Q: What does r²SCANh give for tetragonal CaCrSb [P4/nmm]?
A: The largest atomic magnetic moment is 3.98 μB and the saturation magnetization is 0.00 T.